{"formula": "bare, unpassivated (100) TiN", "case": "C atom (bonded to 2 H, N and C) of intact adsorbed HNEtMe, at a coverage of 0.86/nm²", "xc": "RPBE ΔSCF on r2SCAN+rVV10 geometries", "remark": "its lab check passed, but had no case like this; the hole is probably overscreened in this small cell", "C 1s core-level binding energy relative to E_F (calibrated against one experimental peak) [eV]": 287.18}
{"formula": "amorphous In-Ga-Zn oxide (In:Ga:Zn = 2:3:1)", "case": "O atom (bonded to 1 Ga and 2 Zn; 3.19 Å from the defect) at interstitial H (charge -1; as H on metal; nearest metals In at 2.0 Å, In at 2.0 Å, Ga at 2.6 Å, Zn at 3.2 Å and In at 3.3 Å)", "xc": "DFT-r2SCAN", "remark": "not checked against measurements; a learned potential made the glass; usually not the lowest form at this charge; without the cell's charged background, about 0.2 eV higher per unit of positive charge; with the core hole its sign may differ", "ΔE_B(O 1s, initial state) with respect to the pristine-film O average [eV]": -0.17, "defect-induced initial-state shift in the O 1s binding energy of the same atom [eV]": -0.10}